First-principles data

r2SCAN meta-GGA predicts that ScRhIrGa (F-43m) has a D(E_F) with spin-orbit interaction of 0.11 per eV per atom.

r2SCAN meta-GGA predicts that CuAu (C2/m) has a D(E_F) with spin-orbit interaction of 0.26 per eV per atom.

r2SCAN meta-GGA gives Pt6CuGa (Fm-3m) a D(E_F) with spin-orbit interaction of 0.91 per eV per atom.

r2SCAN meta-GGA predicts that BaPt2SnAs (P2_1/m) has a D(E_F) with spin-orbit interaction of 0.37 per eV per atom.

r2SCAN meta-GGA gives CaZnSn (Pnma) a D(E_F) with spin-orbit interaction of 0.18 per eV per atom.

r2SCAN meta-GGA predicts that Ba6Ag2AuO (P2_1/c) has a D(E_F) with spin-orbit interaction of 0.63 per eV per atom.

r2SCAN meta-GGA predicts that LaPtIn (P-62m) has a D(E_F) with spin-orbit interaction of 0.73 per eV per atom.

r2SCAN+rVV10 predicts that La6Ir2TeSe3 (C2/m) has a D(E_F) with spin-orbit interaction of 0.47 per eV per atom.

r2SCAN meta-GGA gives PtPb2 (I4/mcm) a D(E_F) with spin-orbit interaction of 0.54 per eV per atom.

r2SCAN meta-GGA gives ScCo4Sn2Ge4 (I-42m) a D(E_F) with spin-orbit interaction of 0.44 per eV per atom.

r2SCAN meta-GGA gives CoIrPd (Pmmn) a D(E_F) with spin-orbit interaction of 0.97 per eV per atom.

r2SCAN meta-GGA gives ScAuZn (Immm) a D(E_F) with spin-orbit interaction of 0.42 per eV per atom.

r2SCAN meta-GGA predicts that CaIrBN (P4/nmm) has a D(E_F) with spin-orbit interaction of 0.38 per eV per atom and a cohesion energy calculated with SO coupling of 5.83 eV per atom.

r2SCAN meta-GGA gives YGaSn2 (I4/mmm) a D(E_F) with spin-orbit interaction of 0.29 per eV per atom.

r2SCAN meta-GGA predicts that La6Ir4Ag (Cmcm) has a D(E_F) with spin-orbit interaction of 0.55 per eV per atom.

r2SCAN meta-GGA predicts that V12AuAl3 (Pmmm) has a D(E_F) with spin-orbit interaction of 1.12 per eV per atom.